First-principles data

At the r2SCAN+D3(BJ) level, ordered Hf0.5Zr0.5S2 (space group P2/m) shows a highest Γ-point phonon frequency of the simulation cell of 345.4 cm⁻¹ and a ΔH_mix relative to HfS2 (R-3m) and ZrS2 (R-3m) of 0.716 meV/atom.